crystal	space group	case	method	remark	result
indium phosphide (InP)	F-43m, no. 216	sodium interstitial at an intrinsic-type stacking fault with (111) fault plane, charge state +1, relative to its most stable bulk site on the lower-energy side of the polar fault	HSE06 on r²SCAN geometries (VASP)	not checked against measurements; uncertain by about 0.005 eV from the potential step across the fault	relative energy of the site coordinated by 3 P and 3 In atoms, 1.7 Å from the fault centre towards the cation-terminated face -0.261 eV
silicon carbide (SiC)	P6_3mc, no. 186	sodium interstitial at the (0001)-plane quadruple Shockley fault (4SSF) with stacking sequence (4,4), 4H structure, stacking in Zhdanov notation toward the Si-polar face, net charge +1, ΔE = E(site) − E(most stable bulk site on the polar fault's lower-energy side)	r²SCAN (VASP)	not checked against measurements; uncertain by about 0.01 eV from the potential step across the fault	relative energy of the site adjacent to 3 C and 3 Si atoms at a distance of 0.0 Å from the middle of the fault 0.125 eV; defect site energy at a distance of 2.2 Å from the central plane of the fault in the anion-face direction (coordination: 4 C) 1.508 eV; relative energy of the site coordinated by 4 Si and 6 C atoms, 2.2 Å from the fault centre towards the cation-terminated face 1.917 eV; relative energy of the site coordinated by 4 C, 2.8 Å from the fault centre towards the cation-terminated face 1.538 eV; relative energy of the site coordinated by 4 Si and 6 C atoms, 2.8 Å from the fault centre towards the anion-terminated face 1.887 eV; defect site energy at a distance of 4.7 Å from the central plane of the fault in the anion-face direction (coordination: 4 C) 1.459 eV
ruthenium (Ru)	Fm-3m, no. 225	Ru-site Sn at the (111) ISF, referenced to the corresponding site in the bulk crystal	r²SCAN (VASP)	not checked against measurements; the reference site may not be converged	E_site at d = 1.1 Å from the fault center (hexagonal layer) 0.775 eV; relative energy of the site with local cubic stacking at a distance of 3.2 Å from the middle of the fault 0.221 eV; relative energy of the site with local cubic stacking at a distance of 5.4 Å from the middle of the fault -0.073 eV; relative energy of the site with local cubic stacking at a distance of 9.8 Å from the middle of the fault -0.050 eV
germanium (Ge)	Fd-3m, no. 227	bismuth on a germanium site at a coherent twin boundary (CTB) on (111), charge state +1, relative to its bulk site	r²SCAN (VASP)	not checked against measurements	E_site at d = 1.2 Å from the fault center (hexagonal layer) -0.073 eV; relative energy of the site with local cubic stacking at a distance of 2.1 Å from the middle of the fault -0.020 eV; relative energy of the site with local cubic stacking at a distance of 4.5 Å from the middle of the fault 0.003 eV; relative energy of the site with local cubic stacking at a distance of 5.3 Å from the middle of the fault -0.003 eV
aluminum (Al)	Fm-3m, no. 225	Al-site W at the (111) ISF, referenced to the corresponding site in the bulk crystal	RPBE on rescaled r²SCAN geometries (VASP)	not checked against measurements; a relaxation didn't converge; the reference site may not be converged	E_site at d = 1.2 Å from the fault center (hexagonal layer) 0.026 eV; relative energy of the site with local cubic stacking at a distance of 3.5 Å from the middle of the fault 0.111 eV; relative energy of the site with local cubic stacking at a distance of 5.8 Å from the middle of the fault -0.067 eV
gallium antimonide (GaSb)	F-43m, no. 216	N substituting for Sb at the (110) antiphase boundary, charge state 0, relative to its bulk site	HSE06 on r²SCAN geometries (VASP)	not checked against measurements	relative energy of the site adjacent to 3 Ga and 1 Sb atoms at a distance of 1.2 Å from the middle of the fault 0.323 eV; segregation energy at a site with 4 gallium neighbours, 3.2 Å from the fault centre -0.074 eV
Cu	Fm-3m	solute Si on the (111) surface, unreconstructed, with the B step (close-packed, with a triangular microfacet), on the vicinal (332) surface with terraces 11.7 Å wide, one Si per 7.6 Å of step, relative to Si in place of a top-layer Cu atom in the terrace's middle	PBEsol	not checked against measurements; sensitive to the k-mesh	site energy for substitution of a step-edge Cu atom -0.04 eV; E_site (solute replacing top-layer Cu at the step foot) 0.23 eV; site energy E_site as an adatom attached to the step edge (bulk reference for the extra host Cu atom) 0.48 eV; site energy of the solute adsorbed on the terrace, with a bulk reservoir for the extra copper atom 1.43 eV
gallium arsenide (GaAs)	F-43m, no. 216	Ga-site Mn at the (111) ISF, charge state -1, relative to its bulk site on the lower-energy side of the polar fault	PBEsol on rescaled r²SCAN geometries (VASP)	not checked against measurements; uncertain by about 0.005 eV from the potential step across the fault	relative energy of the site with local hexagonal stacking 0.4 Å from the fault midplane on the cation-face side -0.014 eV; relative defect energy ΔE at a hexagonal (h) site 2.9 Å from the fault mid-plane towards the anion-polar face -0.020 eV